First-principles data

LaZnAsN in P6₃mc, hexagonal was studied in DFT (PBEsol), where its min. optical phonon freq. at Γ (imag. as negative) equals 57.17 cm-1.